crystal & symmetry & method & calculated band gap [eV] \\
\hline
rhombohedral Ag$_{3}$Cd$_{3}$Ga$_{11}$Te$_{20}$ & R3, No. 146 & r²SCAN+rVV10 & 1.36 \\
tetragonal Cu$_{2}$MgO$_{4}$ & I4$_{1}$/amd, No. 141 & r²SCAN+U & 1.01 \\